We ran DFT (PBEsol) on Sc₃In₃GaN₇ in R3m (+0.75% biaxial strain parallel to (0001)) and found that its harmonic mean of the directional hole effective masses is 0.467 mₑ, its strain energy per atom is 1.666 meV per atom and its average in-plane normal stress (+ tensile, − compressive) is 3.264 GPa. We ran PW91 on AgMgHBr2 in P2/m (remark: doubtful) and found that its CBM effective mass is 0.42 mₑ. When MgFeV₂O₆ in P1 is calculated with r2SCAN meta-GGA, the maximum local spin moment is 3.990 μ_B. We ran optB88-vdW on Sb₄SeTe₅ in R3̄m (remark: doubtful: so small a gap may close between the k-points) and found that its theoretical energy band gap is 0.02 eV.